First-principles data

alpha-alumina (space group #167), interstitial Ir atom, charge +1, atom: Ir with 6 O at 2.01 to 2.54 Å and 2 Al at 2.20 to 2.36 Å, part of the defect | PBEsol ΔSCF on r²SCAN geometries (remark: such values missed their lab check, which had only other elements; the frozen core may make Ir's shifts too large) | core-level Ir 4f binding-energy shift (relative to Ir on Al's site at charge 0): -1.14 eV